Simulation summary

We ran r²SCAN on substitutional bismuth on the selenium site (Bi_Se) (site 2 of 2) in ordered CdS0.6Se0.4 in Cm (16.7% Bi-doped) and found that its maximum local spin moment is 0.223 Bohr magnetons.
We ran DFT-LDA on the (100) surface of GaSb in I-4m2 (16.4 Å film) (remark: doubtful: it includes the strain energy of another functional's geometry) and found that its surface energy σ is 0.54 J m-2.
We ran MACE-MPA-0 (machine-learned potential) on TiSnO4 in I-4m2 and found that its formation energy per atom is -2.44 eV per atom.
We ran GGA-PBEsol on the (010) surface of Ca2PtZn in Amm2 (8.4 Å thick) and found that its electron work function is 2.96 eV.
We ran GGA-PBEsol on the (010) surface of molybdenum diphosphide in Cmc21 (11.1 Å thick) and found that its electron work function is 4.84 eV.
We ran HSE on TiRuO4 in Cmmm and found that its maximum local spin moment is 1.212 Bohr magnetons.
We ran PET-OMat-S+D3(BJ) (machine-learned potential) on ordered Sc0.6In0.4N in C2/m and found that its min. optical phonon freq. at Γ (imag. as negative) is 128.9 cm^-1.
When the (100) surface of IrPtSi2 in Pmn21 (5.3 Å thick) is calculated with PET-MAD-S 1.6 (machine-learned potential), the surface energy σ is 1.96 J m-2.